Calculated properties

We ran r²SCAN on Ag16Zn8Si7O28(AsO4) [P1, no. 1] and found that its bulk modulus K is 109 GPa.
We ran r²SCAN on CaHf4N5 [I4/m, no. 87] and found that its bulk modulus K is 247 GPa.
When Ni2TiGe [Fm-3m] is calculated with r²SCAN, the bulk modulus K is 193 GPa.
When In5Se8 [F-43m, no. 216] is calculated with r2SCAN+rVV10, the bulk modulus K is 46 GPa.
We ran r²SCAN on BaS4O13 [C2/c, no. 15] and found that its bulk modulus K is 22 GPa.
When V9Zn [Cmmm, no. 65] is calculated with r²SCAN, the bulk modulus K is 154 GPa.
We ran r²SCAN on La3GdO6 [Ia-3, no. 206] and found that its bulk modulus K is 122 GPa.
We ran r2SCAN+U on Sr7Cu8FeO16 [Fmm2, no. 42] and found that its bulk modulus K is 109 GPa.
When defect chalcopyrite manganese gallium sulfide is calculated with r²SCAN, the bulk modulus K is 45 GPa.
When Mg36MnIr17 [P4/mmm, no. 123] is calculated with r²SCAN, the bulk modulus K is 79 GPa.
We ran r²SCAN on La3RuTl [P63/m, no. 176] and found that its bulk modulus K is 34 GPa.
When Na2MgSnTe4 [C2, no. 5] is calculated with r2SCAN+rVV10, the bulk modulus K is 17 GPa.